First-principles data

* trigonal Ti₂SSeTe₂ in P3m1: rVV10 elastic constant C33 41.64 GPa, elastic constant C44 10.79 GPa, Poisson's ratio (Hill average) 0.270
* tetragonal InAlLa₂Ba₄O₂ in I4/mmm: HSE06 elastic constant C33 69.49 GPa, elastic constant C44 33.65 GPa, Poisson's ratio (Hill average) 0.255, longitudinal speed of sound in a polycrystal 3.738 km/s, transverse speed of sound in a polycrystal 2.143 km/s, elastic Debye temperature 227.3 K
* trigonal Pt₃TeSSe₄ in P3m1: rVV10 elastic constant C33 42.33 GPa, elastic constant C44 25.71 GPa, Poisson's ratio (Hill average) 0.268
* hexagonal Ni₃Ta₄ in P6/mmm: HSE06 elastic constant C33 426.9 GPa, elastic constant C44 98.50 GPa, highest zone-centre vibration of the computed cell 330.0 cm⁻¹, Poisson's ratio (Hill average) 0.261, longitudinal speed of sound in a polycrystal 5.220 km/s, transverse speed of sound in a polycrystal 2.969 km/s
* BaCa2Br6 in P-31m: PBEsol elastic constant C33 22.84 GPa, elastic constant C44 10.58 GPa, Poisson's ratio (Hill average) 0.350, longitudinal speed of sound in a polycrystal 2.919 km/s, transverse speed of sound in a polycrystal 1.401 km/s, elastic Debye temperature 142.6 K
* trigonal TiHf₂Te₆ in P3̄m1: HSE06+D3(BJ) elastic constant C33 70.78 GPa, elastic constant C44 30.93 GPa, Poisson's ratio (Hill average) 0.172
* B2AsSb in R3m: PBEsol elastic constant C33 287.1 GPa, elastic constant C44 90.97 GPa, Poisson's ratio (Hill average) 0.172, Vickers hardness (empirical estimate) 15.12 GPa, longitudinal speed of sound in a polycrystal 6.635 km/s, transverse speed of sound in a polycrystal 4.177 km/s
* tetragonal ZnCdMg₂S₄ in P4̄m2: PBEsol elastic constant C33 79.74 GPa, elastic constant C44 28.55 GPa, Poisson's ratio (Hill average) 0.354, longitudinal speed of sound in a polycrystal 5.218 km/s, transverse speed of sound in a polycrystal 2.482 km/s, elastic Debye temperature 295.8 K
* hexagonal InHf₂ in P6₃/mmc: PBEsol elastic constant C33 226.7 GPa, elastic constant C44 49.27 GPa, highest zone-centre vibration of the computed cell 176.8 cm⁻¹, Poisson's ratio (Hill average) 0.304, longitudinal speed of sound in a polycrystal 3.863 km/s, transverse speed of sound in a polycrystal 2.048 km/s
* tetragonal CoHf₂ in I4/mcm: PBEsol elastic constant C33 217.8 GPa, elastic constant C44 34.77 GPa, Poisson's ratio (Hill average) 0.393
* tetragonal PbPtMg₂Sr in I4mm: HSE06 elastic constant C33 70.70 GPa, elastic constant C44 15.66 GPa, Poisson's ratio (Hill average) 0.377, longitudinal speed of sound in a polycrystal 3.113 km/s, transverse speed of sound in a polycrystal 1.385 km/s, elastic Debye temperature 158.1 K
* hexagonal ZnHf₅ in P6̄2m: HSE06 elastic constant C33 192.0 GPa, elastic constant C44 64.65 GPa, Poisson's ratio (Hill average) 0.246, longitudinal speed of sound in a polycrystal 3.910 km/s, transverse speed of sound in a polycrystal 2.269 km/s, elastic Debye temperature 269.7 K
* rhombohedral Mo₃W₄ in R3m: PBEsol elastic constant C33 484.8 GPa, elastic constant C44 157.4 GPa, Poisson's ratio (Hill average) 0.293, longitudinal speed of sound in a polycrystal 5.661 km/s, transverse speed of sound in a polycrystal 3.060 km/s, elastic Debye temperature 407.5 K
* tetragonal Ag₃SbTe₄ in I4̄2m: PBEsol elastic constant C33 54.84 GPa, elastic constant C44 16.53 GPa, Poisson's ratio (Hill average) 0.388, longitudinal speed of sound in a polycrystal 3.173 km/s, transverse speed of sound in a polycrystal 1.358 km/s, elastic Debye temperature 144.0 K
* rhombohedral Pb₂GeSi₇ in R3m: PBEsol elastic constant C33 135.4 GPa, elastic constant C44 35.52 GPa, Poisson's ratio (Hill average) 0.271, longitudinal speed of sound in a polycrystal 4.864 km/s, transverse speed of sound in a polycrystal 2.728 km/s, elastic Debye temperature 314.9 K
* tetragonal CuAg₄Si in P4/mmm: PBEsol elastic constant C33 130.7 GPa, elastic constant C44 19.08 GPa, Drude plasma energy (mean over directions) 6.610 eV, Drude plasma energy (in the basal plane) 6.802 eV, Drude plasma energy (along c) 6.207 eV, resistivity times mean free path, ρλ (mean over directions) 10.57 10⁻¹⁶ Ω m²
* tetragonal PdSrSi₃ in I4mm: PBEsol elastic constant C33 156.8 GPa, elastic constant C44 59.73 GPa, Drude plasma energy (mean over directions) 5.162 eV, Drude plasma energy (in the basal plane) 5.663 eV, Drude plasma energy (along c) 3.973 eV, resistivity times mean free path, ρλ (mean over directions) 14.93 10⁻¹⁶ Ω m²
* hexagonal La2O3 in P-3m1: r2SCAN elastic constant C33 134.4 GPa, elastic constant C44 64.08 GPa, Poisson's ratio (Hill average) 0.346, longitudinal speed of sound in a polycrystal 5.197 km/s, transverse speed of sound in a polycrystal 2.522 km/s, elastic Debye temperature 332.2 K; vs experimental value: Debye temperature 433 K
* tetragonal Co₆MoTi in P4/mmm: PBEsol elastic constant C33 405.1 GPa, elastic constant C44 195.6 GPa, Poisson's ratio (Hill average) 0.257, longitudinal speed of sound in a polycrystal 7.095 km/s, transverse speed of sound in a polycrystal 4.059 km/s, elastic Debye temperature 603.2 K
* trigonal Mo₄WTa in P3̄m1: PBEsol elastic constant C33 419.0 GPa, elastic constant C44 140.8 GPa, Drude plasma energy (mean over directions) 7.582 eV, Drude plasma energy (in the basal plane) 7.428 eV, Drude plasma energy (along c) 7.882 eV, resistivity times mean free path, ρλ (mean over directions) 7.678 10⁻¹⁶ Ω m²
* trigonal TiZrHfTe₆ in P312: rVV10 elastic constant C33 44.83 GPa, elastic constant C44 14.48 GPa, Poisson's ratio (Hill average) 0.244
* tetragonal In₃AuZr₄ in P4/mmm: PBEsol elastic constant C33 161.2 GPa, elastic constant C44 87.08 GPa, Poisson's ratio (Hill average) 0.293, longitudinal speed of sound in a polycrystal 4.493 km/s, transverse speed of sound in a polycrystal 2.430 km/s, elastic Debye temperature 294.4 K
* chalcopyrite GaCuSe₂ in I4̄2d, P = 2 GPa: PBEsol elastic constant C33 104.5 GPa, elastic constant C44 42.32 GPa, Poisson's ratio (Hill average) 0.330, longitudinal speed of sound in a polycrystal 4.581 km/s, transverse speed of sound in a polycrystal 2.307 km/s, elastic Debye temperature 279.3 K; vs experimental value: GaCuSe2 (I-42d) at ambient pressure: Debye temperature 262 K (extrapolated to 0 K)
* tetragonal LiRbSe in P4/nmm, using the KLiSe cell parameters: PBEsol elastic constant C33 55.08 GPa, elastic constant C44 10.38 GPa, Poisson's ratio (Hill average) 0.303, longitudinal speed of sound in a polycrystal 3.768 km/s, transverse speed of sound in a polycrystal 2.003 km/s, elastic Debye temperature 231.7 K